{"formula": "Ca3N", "sg": "P-3m1, No. 164", "xc": "PBEsol", "resistivity at 300 K [μΩ cm]": 10.2}